First-principles data

Task: estimate the r²SCAN result for the (010) face of BaHg12Cd11O24 (space group C2/m).
Answer: γ_surf 0.60 J m-2

Q: What does r²SCAN give for the (102) face of Th2Al3Si (space group Pmm2)?
A: The γ_surf is 1.15 J m-2.

Task: estimate the r²SCAN result for the (001) face of LuBi2O4I (space group P4/mmm).
Answer: γ_surf 0.25 J m-2

Task: estimate the r2SCAN+rVV10 result for the (10-12) face of Sc2Fe3Ru (space group P6_3/mmc).
Answer: γ_surf 2.33 J m-2

Task: estimate the r²SCAN result for the (10-2) face of La2IrGe (space group P2_1/m).
Answer: γ_surf 0.87 J m-2

Q: What does r2SCAN+rVV10 give for the (312) face of MgCd2Te2S (space group Imm2)?
A: The γ_surf is 0.45 J m-2.

Q: What does r²SCAN give for the (001) surface of Ag2HgSnTe3S (space group Cm)?
A: The γ_surf is 0.22 J m-2.

Task: estimate the r2SCAN+rVV10 result for the (110) face of SnGeS3 (space group P2_1/c).
Answer: γ_surf 0.23 J m-2

Q: What does r²SCAN give for the (33-1) surface of Mg2Ag5Ga3 (space group C2/c)?
A: The γ_surf is 0.73 J m-2.

Task: estimate the GGA-PBEsol result for the (10-11) surface of ZrRuSi (space group P-62m).
Answer: γ_surf 2.55 J m-2

Q: What does r²SCAN give for the (111) face of Nb3Ni3Ga2 (space group Cmcm) (nonmagnetic calculation)?
A: The γ_surf is 2.19 J m-2.

Task: estimate the r²SCAN result for the (001) face of Cu2NiO3 (space group Pmmn).
Answer: γ_surf 0.84 J m-2

Q: What does r²SCAN give for the (110) face of Ta11Al4 (space group P2/m)?
A: The γ_surf is 2.54 J m-2.

Task: estimate the r²SCAN result for the (001) face of Rb2TiSi6O15 (space group Cc).
Answer: γ_surf 1.15 J m-2

Q: What does r2SCAN+rVV10 give for the (001) face of HfGeTe (space group P4/nmm)?
A: The γ_surf is 0.23 J m-2.

Task: estimate the r²SCAN result for the (110) surface of Ag2TaNbO6 (space group P4/mmm).
Answer: γ_surf 1.00 J m-2